Calculated properties

GaAs, Hf_Ga, charge 0, spin 1/2, about D2 symmetry, nucleus: As with 4 Ga at 2.44 to 2.46 Å, 6.23 Å from the atom with the most spin, mean of 4 alike; HSE06 hybrid DFT (remark: the isotropic part lacks core polarization; in a test radical the isotropic part was over 25% off the all-electron value); isotropic ⁷⁵As hyperfine coupling a: 13.9 MHz; axial ⁷⁵As hyperfine coupling b (A∥ = a + 2b): 1.22 MHz